{"compound": "orthorhombic NbNi2", "space_group": "Immm", "system": "[001], [100] shear strain component = +3.6%", "method": "BLYP", "calculated E_g [eV]": 0.0}
{"compound": "trigonal SnPbMg2Se2Te2", "space_group": "P3m1", "system": "(0001)-plane biaxial strain: -2%", "method": "TASK", "calculated E_g [eV]": 1.7}
{"compound": "tetragonal PuNTe", "space_group": "P4/nmm", "method": "LDA", "calculated E_g [eV]": 0.0}
{"compound": "NbTiN", "space_group": "P4/nmm", "system": "on the lattice of NbCrN", "method": "r2SCAN", "calculated E_g [eV]": 0.0}
{"compound": "tetragonal ordered In0.5Ga0.5Se", "space_group": "P4_2/m", "method": "HSE06", "calculated E_g [eV]": 2.1}
{"compound": "monoclinic HfMoZr4N6", "space_group": "Pm", "system": "+2.4% [001] uniaxial strain", "method": "HISS+SOC", "calculated E_g [eV]": 0.0}
{"compound": "tetragonal Mn2IrRh2PtAl2", "space_group": "P-4m2", "system": "ordered P-4m2 structure with 33% unlike-atom pairs", "method": "HSE06", "calculated E_g [eV]": 0.0}
{"compound": "monoclinic CsY5S8", "space_group": "C2/m", "system": "(001)-plane biaxial strain: -3.6%", "method": "HSE06", "calculated E_g [eV]": 2.9}
{"compound": "TlGaF6", "space_group": "R-3", "system": "+3% biaxial strain in the (0001) plane, other dimensions held", "method": "revM06", "calculated E_g [eV]": 7.1}
{"compound": "tetragonal Ca4Cu8SnGeAs6", "space_group": "I-42m", "method": "PBEsol", "calculated E_g [eV]": 0.0}
{"compound": "rhombohedral Ta5Pb2C3", "space_group": "R-3m", "system": "constrained to the Ta5Al2C3 lattice", "method": "r2SCAN", "calculated E_g [eV]": 0.0}
{"compound": "monoclinic Zr5TaRu8Ga2", "space_group": "P2/m", "system": "(100)-plane biaxial strain: +1.6%", "method": "HSE06", "calculated E_g [eV]": 0.0}
{"compound": "rhombohedral Si7Ge2Sn5", "space_group": "R3m", "system": "(10-10)-plane biaxial strain: -0.8%", "method": "WC", "calculated E_g [eV]": 0.0}
{"compound": "C15b MgCu4Sn", "system": "-0.75% [001] uniaxial strain", "method": "r2SCAN", "calculated E_g [eV]": 0.0}
{"compound": "monoclinic In2PbCl2Br2", "space_group": "C2/m", "system": "(001)-plane biaxial strain: +1.2%", "method": "DD-r2SCANH", "calculated E_g [eV]": 2.9}
{"compound": "trigonal HfTa2SiC4", "space_group": "P3m1", "system": "constrained to the HfTi2SiC4 lattice", "method": "HSE06", "calculated E_g [eV]": 0.0}